Formula; Space group; System; Functional; Remark; Result
hexagonal TaWS4; P-6m2; neutral S vacancy (V_{S}) (next to 3 W), 24-atom host supercell; SCAN; -; N(E) within ~0.4 eV of EF 0.401 states/eV per atom
ordered In0.5Ga0.5Se; -; neutral In-on-Ga antisite defect (In_{Ga}) in a sheet, 48-atom cell, μi = μi(pure element); r²SCAN+D3(BJ)-ATM; doubtful: it includes the strain energy of another functional's geometry; E_form -0.02 eV
orthorhombic W2MoSi6; C222; neutral W vacancy (V_{W}), 36-atom cell, μi = μi(pure element); RPBE; doubtful: it includes the strain energy of another functional's geometry; E_form 1.92 eV
rock-salt columbium carbide(001); -; 9.0 Å thick layer; PBEsol; -; N(E) within ~0.2 eV of EF 0.415 states/eV per atom